{"compound": "ZrSi2 on SiGe(110)", "method": "r²SCAN with HSE06 band edges", "electron injection barrier [eV]": 0.65, "hole injection barrier [eV]": 0.38}